Computed values

With PBEsol, we obtain for the band of the O-H stretch of OH bonded to Hf (the highest in wavenumber of 3 such; one mode per cell) at the reacting site before the step Hf-O-H* + InMe3 → Hf-O-InMe2* + CH4 (earlier: HfCl4 binds at O-H and loses Cl as HCl, then H2O replaces the grafted group's Cl with OH, releasing HCl (three times)) on α-cristobalite SiO2(101) with a single-silanol density of 4.9 nm⁻² (A_cell = 1.6 nm²) (remark: such values missed their lab check in r2SCAN+rVV10) an ω_harm of 3828 cm-1.